Calculated properties

- Pt₂P₃S (P1̄): r2SCAN (remark: without LO-TO splitting) top zone-centre optical mode 502 cm^-1